Compound, Space group, System, Functional, Result
vanadium disilicide, #63, -, HSEsol, electronic DOS in a window of about ±0.2 eV centered on the Fermi energy 0.293 states/eV per atom
TiMo3, #71, -, LDA, electronic DOS in a window of about ±0.2 eV centered on the Fermi energy 0.631 states/eV per atom; average band velocity magnitude at EF 5.369 10⁵ m/s
GaAlNAs, #160, "+3.6% shear, axes [0001] and [11-20]", HSE, electronic DOS in a window of about ±0.2 eV centered on the Fermi energy 0.112 states/eV per atom
Mg4YSc3Ir2, #38, -, r²SCAN, electronic DOS in a window of about ±0.2 eV centered on the Fermi energy 0.455 states/eV per atom
LaCuSi, #194, "ε_[11-20] = -1.5%, uniaxial", GGA-PBEsol, electronic DOS in a window of about ±0.2 eV centered on the Fermi energy 0.623 states/eV per atom; total energy per atom referenced to zero strain 2.062 meV/atom; σ_uniaxial (tensile > 0) -1.788 GPa
ZrAg5O3, #157, -, PBEsol+SOC, electronic DOS in a window of about ±0.2 eV centered on the Fermi energy 0.153 states/eV per atom
EuAgSn3, #107, -, WC, electronic DOS in a window of about ±0.2 eV centered on the Fermi energy 0.422 states/eV per atom; spin polarization P close to the Fermi level 33.77 %; maximum spin magnetic moment on a single atom 6.819 μB
CaTe2, #140, -, LDA, electronic DOS in a window of about ±0.2 eV centered on the Fermi energy 0.203 states/eV per atom
Hf4CN, #65, -, HISS+SOC, electronic DOS in a window of about ±0.2 eV centered on the Fermi energy 0.316 states/eV per atom
Ti3Mo3Si4, Amm2, -, GAM, electronic DOS in a window of about ±0.2 eV centered on the Fermi energy 0.737 states/eV per atom
ordered Zr2In0.5Ga0.5, #97, -, HSE, electronic DOS in a window of about ±0.2 eV centered on the Fermi energy 0.808 states/eV per atom
Nb2MoRu, #123, -, HSEsol, electronic DOS in a window of about ±0.2 eV centered on the Fermi energy 0.265 states/eV per atom; average band velocity magnitude at EF 8.222 10⁵ m/s
ScInBiO2, #107, "(001)-plane biaxial strain: +2.4%, cell clamped out of plane", LDA, electronic DOS in a window of about ±0.2 eV centered on the Fermi energy 0.250 states/eV per atom
Ta2Se, #129, -, LDA, electronic DOS in a window of about ±0.2 eV centered on the Fermi energy 0.592 states/eV per atom
SrNiZnAl2, #107, -, rVV10+U, electronic DOS in a window of about ±0.2 eV centered on the Fermi energy 0.625 states/eV per atom
WMn2Pt, #123, -, TM, electronic DOS in a window of about ±0.2 eV centered on the Fermi energy 0.727 states/eV per atom; average band velocity magnitude at EF 2.927 10⁵ m/s; spin polarization P close to the Fermi level -58.40 %; maximum spin magnetic moment on a single atom 2.382 μB
Fe2PtPd, #123, under biaxial strain of +1.6% in the (001) plane, GGA-PBEsol, electronic DOS in a window of about ±0.2 eV centered on the Fermi energy 0.693 states/eV per atom; average band velocity magnitude at EF 4.331 10⁵ m/s; spin polarization P close to the Fermi level -50.50 %; maximum spin magnetic moment on a single atom 2.967 μB; total energy per atom referenced to zero strain 5.534 meV/atom; half-trace of the in-plane stress tensor (compression negative) 4.084 GPa
Ti6Ge2Si, #189, -, optPBE-vdW, electronic DOS in a window of about ±0.2 eV centered on the Fermi energy 0.614 states/eV per atom
VZn3, Fm-3m, -, HSE, electronic DOS in a window of about ±0.2 eV centered on the Fermi energy 0.204 states/eV per atom; spin polarization P close to the Fermi level 6.62 %; G_VRH 51.33 GPa; E_VRH 129.0 GPa; Poisson's ratio from the Hill-averaged bulk and shear moduli 0.257
Ti4ZnSiC2, P-6m2, -, HISS, electronic DOS in a window of about ±0.2 eV centered on the Fermi energy 0.299 states/eV per atom
Zr4C3N, #221, at the lattice parameters of Ti4C3N, LDA, electronic DOS in a window of about ±0.2 eV centered on the Fermi energy 0.165 states/eV per atom
TaV5, Cmmm, -, PBEsol+SOC, electronic DOS in a window of about ±0.2 eV centered on the Fermi energy 1.629 states/eV per atom
Zr2WIn, P4/mmm, -, r²SCAN, "electronic DOS in a window of about ±0.2 eV centered on the Fermi energy 0.527 states/eV per atom; average band velocity magnitude at EF 4.395 10⁵ m/s; Drude plasma energy ħω_p averaged over directions 3.930 eV; free-carrier plasma energy in the ab plane 4.232 eV; ħω_p,c 3.243 eV; ρ0λ averaged over transport directions 15.77 10⁻¹⁶ Ω m²"
ordered ZrTiGe0.5Si0.5, #99, under biaxial strain of -1% in the (001) plane, rVV10, electronic DOS in a window of about ±0.2 eV centered on the Fermi energy 0.881 states/eV per atom; total energy per atom referenced to zero strain 3.078 meV/atom; half-trace of the in-plane stress tensor (compression negative) -2.629 GPa